CuSnO2 (#99), with the lattice vectors of CdSnO2 by rev-vdW-DF2 -> mean distance to the nearest neighbour 2.076 Å, mean distance from the Cu site to its 4 nearest neighbours 2.007 Å
ZrSe2, nanosheet, with the lattice vectors of TiSe2 by GGA-PBEsol -> mean distance to the nearest neighbour 2.634 Å, height between the outermost atoms 3.429 Å, mean distance from the Zr site to its 6 nearest neighbours 2.634 Å
Na3GaF6 (Fm-3m), on the lattice of Na3InF6 by r²SCAN -> mean distance to the nearest neighbour 2.166 Å, mean distance from the Ga site to its 6 nearest neighbours 1.917 Å
Co4GePt (#187), with the lattice vectors of Co4GeSi by GGA-PBE -> mean distance to the nearest neighbour 2.342 Å, mean distance from the Pt site to its 11 nearest neighbours 2.485 Å